Computed values

Ga4 P4 S1 Zn1 (R3m) was studied in PBEsol (remark: without LO-TO splitting), where its top optical phonon equals 378 cm-1.